Computed values

compound & space group & case & theory & work function Φ [eV] \\
\hline
FeSc2Mg & P4/mmm, #123 & (1 1 0)-oriented surface, 4.4 Å film & MS1 & 3.18 \\
Ca5Ag & P4/mmm & (110) surface, 8.0 Å film & r²SCAN & 2.80 \\
AlAuCa & P4/nmm, #129 & (1 0 0)-oriented surface, 15.0 Å film & MS-B86bl & 3.35 \\
PdSrP & P2_13, #198 & (0 0 1)-oriented surface, 6.4 Å film & GGA-PBEsol & 3.81 \\
Hf2O & - & (001) film, about 8 Å thick, with Ti for the outermost Hf & r²SCAN & 3.35 \\
CaMg5Y4 & P4/mmm & (110) surface, 10.7 Å film & r²SCAN & 3.53 \\
TiIrPt & P63/mmc & (11-20) surface, 8.7 Å film & r²SCAN & 4.95 \\
PdTaTiHf & P4mm, #99 & (1 1 0)-oriented surface, 4.6 Å film & HISS & 3.98 \\